Computed values

* MnCr3Ta2 (R-3m): SOGGA cell volume per atom 13 Å3/atom
* HfMg2O4 (Imma): MACE-MPA-0 (machine-learned potential) cell volume per atom 12 Å3/atom
* CuPdCaP2 (I-4m2): DFT (PBEsol) calculated electronic band gap 0.0 eV
* Mo2Hf2C3 (I4/mmm): DFT (PBEsol) C33 559.2 GPa, C44 145.2 GPa, polycrystalline Poisson's ratio ν (Hill average) 0.233, aggregate compressional wave velocity VP 6.566 km s⁻¹, vt (polycrystal) 3.876 km s⁻¹, θD from the mean sound velocity 553.6 K
* WTa2C2Si (I4mm): HSE06 hybrid DFT calculated electronic band gap 0.0 eV
* InSi (Cmcm): r2SCAN-L cell volume per atom 22 Å3/atom
* As2O3 (P31c), under an applied pressure of 10 GPa: r2SCAN meta-GGA (remark: doubtful: two programs disagree under PBEsol) average nearest-neighbour interatomic distance 1.800 Å, minimum distance from O to its nearest neighbors 1.788 Å, longest O–X distance (X = first-shell neighbor) 1.864 Å
* TiWS2Te2 (P-6m2): optPBE-vdW cell volume per atom 23 Å3/atom